DFT results

r2SCAN meta-GGA gives orthorhombic Ti2Zn2In (Cmmm) an absorption cross section per particle volume (C_abs/V) for a small sphere immersed in water, 400 to 700 nm of 18 μm²/μm³ and an absorption cross section per particle volume (C_abs/V) for a small sphere immersed in water, 700 to 1350 nm of 5.3 μm²/μm³.
r2SCAN meta-GGA gives orthorhombic LaPd3Al5 (Cmcm) an absorption cross section per particle volume (C_abs/V) for a small sphere immersed in water, 400 to 700 nm of 23 μm²/μm³ and an absorption cross section per particle volume (C_abs/V) for a small sphere immersed in water, 700 to 1350 nm of 4.9 μm²/μm³.
r2SCAN meta-GGA predicts that SrAu9Zn2 (I41/amd) has an absorption cross section per particle volume (C_abs/V) for a small sphere immersed in water, 400 to 700 nm of 32 μm²/μm³ and an absorption cross section per particle volume (C_abs/V) for a small sphere immersed in water, 700 to 1350 nm of 2.1 μm²/μm³.
r2SCAN meta-GGA predicts that NaPd4P2 (Cmmm) has an absorption cross section per particle volume (C_abs/V) for a small sphere immersed in water, 400 to 700 nm of 21 μm²/μm³ and an absorption cross section per particle volume (C_abs/V) for a small sphere immersed in water, 700 to 1350 nm of 5.2 μm²/μm³.
r2SCAN meta-GGA predicts that tetragonal NdNi2Si2 (I4/mmm) has an absorption cross section per particle volume (C_abs/V) for a small sphere immersed in water, 400 to 700 nm of 20 μm²/μm³ and an absorption cross section per particle volume (C_abs/V) for a small sphere immersed in water, 700 to 1350 nm of 8.5 μm²/μm³.
r2SCAN meta-GGA predicts that monoclinic Hf2Ta2C3 (C2/m) has an absorption cross section per particle volume (C_abs/V) for a small sphere immersed in water, 400 to 700 nm of 15 μm²/μm³ and an absorption cross section per particle volume (C_abs/V) for a small sphere immersed in water, 700 to 1350 nm of 5.8 μm²/μm³.
r2SCAN meta-GGA predicts that tetragonal Sc2SnO2 (I4/mmm) has an absorption cross section per particle volume (C_abs/V) for a small sphere immersed in water, 400 to 700 nm of 22 μm²/μm³ and an absorption cross section per particle volume (C_abs/V) for a small sphere immersed in water, 700 to 1350 nm of 8.1 μm²/μm³.
r2SCAN meta-GGA gives tetragonal LaAuGa3 (I4mm) an absorption cross section per particle volume (C_abs/V) for a small sphere immersed in water, 400 to 700 nm of 13 μm²/μm³ and an absorption cross section per particle volume (C_abs/V) for a small sphere immersed in water, 700 to 1350 nm of 4.3 μm²/μm³.
r2SCAN meta-GGA gives Y8PtSe4S3 (R-3m) an absorption cross section per particle volume (C_abs/V) for a small sphere immersed in water, 400 to 700 nm of 31 μm²/μm³ and an absorption cross section per particle volume (C_abs/V) for a small sphere immersed in water, 700 to 1350 nm of 11 μm²/μm³.
r2SCAN meta-GGA gives BaLaAl4 (F-43m) an absorption cross section per particle volume (C_abs/V) for a small sphere immersed in water, 400 to 700 nm of 15 μm²/μm³ and an absorption cross section per particle volume (C_abs/V) for a small sphere immersed in water, 700 to 1350 nm of 4.2 μm²/μm³.
r2SCAN meta-GGA gives MoFeRhPt (I-4m2) an absorption cross section per particle volume (C_abs/V) for a small sphere immersed in water, 400 to 700 nm of 7.4 μm²/μm³ and an absorption cross section per particle volume (C_abs/V) for a small sphere immersed in water, 700 to 1350 nm of 2.9 μm²/μm³.
r2SCAN meta-GGA gives orthorhombic YIrSi2 (Immm) an absorption cross section per particle volume (C_abs/V) for a small sphere immersed in water, 400 to 700 nm of 14 μm²/μm³ and an absorption cross section per particle volume (C_abs/V) for a small sphere immersed in water, 700 to 1350 nm of 7.2 μm²/μm³.